Computed values

Co4N in Pm-3m (on the lattice of Mn4N) was studied in PBEsol, where its DOS(EF) equals 1.495 states/eV per atom, its spin polarization P close to the Fermi level equals -82.35 %, its Hill shear modulus equals 108.9 GPa, its polycrystalline Young's modulus (Hill) equals 283.7 GPa, its second-order elastic constant C11 equals 439.1 GPa and its second-order elastic constant C12 equals 140.0 GPa.
the calcium hafnium tin oxide Ca2HfSnO6 in Amm2 was studied in BLYP (remark: doubtful), where its hole effective mass (harmonic mean over directions) equals 1.774 mₑ.
Within rev-vdW-DF2, Ti5NbN6 in P-3m1 (+0.75% uniaxial strain along [1-100]) is found to have a computed VBM–CBM gap of 0.0 eV.
Within r²SCAN, Ga3AsSb2 in P3m1 (+2% (0001) biaxial strain) is found to have a lattice strain perpendicular to the (0001) planes of -0.877 %.
the indium silver oxide InAgO in Cmme was studied in PBEsol (remark: doubtful: it includes the strain energy of another functional's geometry), where its formation energy equals -0.3 eV atom⁻¹.
Within MACE-MPA-0 (machine-learned potential), the cesium indium sulfide CsInS2 in I4/mcm is found to have a frequency of the lowest Γ-point optical mode (negative values denote imaginary frequencies) of 27.98 1/cm.
Within rigid-ion Morse (force field), MgZnSnSiO6 in R3 is found to have a second-order elastic constant C44 of 50.93 GPa, a Poisson's ratio from the Hill-averaged bulk and shear moduli of 0.306, a longitudinal wave velocity of the polycrystalline aggregate of 7.015 km/s, a polycrystalline shear wave velocity of 3.709 km/s and a Debye temperature derived from elastic moduli of 568.9 K.
Within PBEsol, Gd2GeSi in Amm2 (-0.8% biaxial strain in the (001) plane) is found to have a net spin moment of 3.6 μB per atom.